r²SCAN on HSE06 geometries run on diamond cubic Si (space group Fd-3m), Ni on Si's site, charge -1, spin 1/2, about Cs symmetry, nucleus: Si with 1 Ni at 2.24 Å and 3 Si at 2.30 to 2.38 Å, 2.24 Å from the atom with the most spin (remark: not the lowest state that a search found; the ground state is unsure) finished: atomic spin population (Voronoi partitioning) = 0.011 electrons
PBEsol on HSE06 geometries run on 4H-SiC, Ni-on-Si substitution, 4H polytype, charge 0, spin 1, on the hexagonal site of Si, about Cs symmetry, nucleus: Ni with 4 C at 1.95 to 1.97 Å, part of the defect and with the most spin finished: atomic spin population (Voronoi partitioning) = 0.890 electrons
PBEsol on HSE06 geometries run on zinc-blende GaAs (space group F4̄3m), As vacancy, charge +2, spin 1/2, about C3v symmetry, nucleus: Ga with 4 As at 2.45 to 2.49 Å, 3.84 Å from the atom with the most spin, mean of 6 alike (remark: this charge is never the stable one) finished: atomic spin population (Voronoi partitioning) = 0.007 electrons
r²SCAN on HSE06 geometries run on Si₂N₂O (space group Cmc2₁), F-vacancy pair (F_O–V_N), charge -1, spin 1/2, about C1 symmetry, nucleus: F with 1 Si at 1.68 Å, part of the defect, 1.68 Å from the atom with the most spin finished: atomic spin population (Voronoi partitioning) = 0.018 electrons
r²SCAN on HSE06 geometries run on β-Si₃N₄, C interstitial defect, charge 0, spin 1, about Cs symmetry, nucleus: C with 1 N at 1.40 Å and 3 Si at 1.86 Å, part of the defect, 1.4 Å from the atom with the most spin finished: atomic spin population (Voronoi partitioning) = 0.108 electrons
r²SCAN on HSE06 geometries run on m-HfO₂, Si-on-Hf substitution, charge +1, spin 1/2, about C1 symmetry, nucleus: Hf with 7 O at 2.03 to 2.27 Å, 2.15 Å from the atom with the most spin finished: atomic spin population (Voronoi partitioning) = -0.003 electrons
r²SCAN on HSE06 geometries run on C-type Y₂O₃, Y vacancy, charge 0, spin 1/2, on the Y site with 6 O at a mean 2.28 Å, about C2 symmetry, nucleus: Y with 6 O at 2.23 to 2.35 Å, 5.02 Å from the atom with the most spin, mean of 2 alike finished: atomic spin population (Voronoi partitioning) = 0.001 electrons
HSE06 run on monoclinic ZrO₂, Cu-on-Zr substitution, charge +1, spin 1, about C1 symmetry, nucleus: Cu with 4 O at 1.80 to 1.84 Å, part of the defect, 1.84 Å from the atom with the most spin (remark: a lower, rearranged state exists) finished: atomic spin population (Voronoi partitioning) = 0.005 electrons, s contribution to the site's PAW-sphere spin magnetisation = -0.004 electrons, N_p↑ − N_p↓ in the atom's PAW sphere = -0.004 electrons, atomic d spin population ρ_d (PAW sphere) = 0.014 electrons
HSE06 run on alpha-quartz SiO₂, O-O pair (Oᵢ–Oᵢ), charge +1, spin 1/2, about C2 symmetry, nucleus: Si with 4 O at 1.60 to 1.64 Å, 2.75 Å from the atom with the most spin, mean of 2 alike finished: atomic spin population (Voronoi partitioning) = 0.000 electrons
r²SCAN on HSE06 geometries run on HfZrO4 (space group Pc), Al on Zr's site, polar orthorhombic phase, Hf and Zr in alternate (001) planes, charge 0, spin 1/2, about C1 symmetry, nucleus: Hf with 7 O at 2.01 to 2.35 Å, 2.35 Å from the atom with the most spin (remark: a lower, rearranged state exists) finished: atomic spin population (Voronoi partitioning) = -0.007 electrons
PBEsol on HSE06 geometries run on zinc-blende SiGe (space group F-43m), N on Si's site, an ordered alloy, charge 0, spin 1/2, about Td symmetry, nucleus: Si with 4 Ge at 2.40 to 2.42 Å, 6.2 Å from the atom with the most spin, mean of 12 alike finished: atomic spin population (Voronoi partitioning) = 0.008 electrons
DD-PBE0 on HSE06 geometries run on hexagonal GaN, Ni-on-Ga substitution, charge 0, spin 3/2, about C3v symmetry, nucleus: Ni with 4 N at 1.94 to 1.95 Å, part of the defect and with the most spin finished: atomic spin population (Voronoi partitioning) = 1.913 electrons
DD-PBE0 on HSE06 geometries run on cubic GaP, P vacancy, charge 0, spin 1/2, about Cs symmetry, nucleus: Ga with 3 P at 2.38 to 2.48 Å, 3.64 Å from the atom with the most spin (remark: this charge is never the stable one) finished: atomic spin population (Voronoi partitioning) = 0.126 electrons
DD-PBE0 on HSE06 geometries run on InGaZnO₄ (space group P2/m), N-Sn pair (N_O–Sn_Ga), Ga and Zn ordered in rows, charge +1, spin 1/2, on the O site with 2 Ga and 2 Zn at a mean 2.03 Å, about C1 symmetry, nucleus: Sn with 4 O at 1.96 to 2.14 Å and 1 N at 2.03 Å, part of the defect, 2.03 Å from the atom with the most spin finished: atomic spin population (Voronoi partitioning) = -0.007 electrons
DD-PBE0 on HSE06 geometries run on α-Al₂O₃ (space group R3̄c), Y-on-Al substitution, charge +1, spin 1/2, about C1 symmetry, nucleus: Y with 8 O at 2.06 to 3.07 Å, part of the defect, 4.19 Å from the atom with the most spin finished: atomic spin population (Voronoi partitioning) = 0.006 electrons